DFT results

Si, nitrogen on a lattice site neighboring sulfur on a lattice site, charge 0, spin 1/2, about C3v symmetry, nucleus: Si with 4 Si at 2.35 to 2.41 Å, 5.92 Å from the atom with the most spin, mean of 6 alike by HSE06 hybrid DFT (remark: the cell is far too small for this state; sensitive to the k-mesh; rough, as it's sensitive to the k-mesh; the isotropic part lacks core polarization) => A_iso(²⁹Si) -13.2 MHz, ²⁹Si dipolar hyperfine coupling T (A∥ = a_iso + 2T) -0.47 MHz
4H-SiC, boron substitutional on carbon neighboring a beryllium substitutional on silicon, 4H polytype, charge 0, spin 1/2, on the hexagonal site of Si and the quasi-cubic site of C, about Cs symmetry, nucleus: Si with 4 C at 1.86 to 1.90 Å, 3.68 Å from the atom with the most spin, mean of 2 alike by r2SCAN on HSE06 geometries (remark: this charge is never the stable one; probably depends on the cell's size; the isotropic part lacks core polarization) => A_iso(²⁹Si) 9.09 MHz, ²⁹Si dipolar hyperfine coupling T (A∥ = a_iso + 2T) -0.56 MHz